First-principles data

Crystal & System & Method & Average distance from tin to the oxygen donor atoms of the ligand [Å] & Average tin–hydroxide bond distance [Å] & Mean tin–oxygen distance for inner-sphere water ligands [Å] & Hydrogen-bond number NHB (donor: solute, acceptor: outer waters) & Total number of HBs accepted from the outer solvating waters \\
\hline
aqueous [Sn(H3SiO4)(OH)4(H2O)]⁻ & octahedral, singlet, ligand bound by 1 O, protonated at O ×3; ligand, in any protonation state: silicate & B3LYP-D4/C-PCM with 12 explicit outer waters & 2.083 & 2.072 & 2.202 & 6 & 9 \\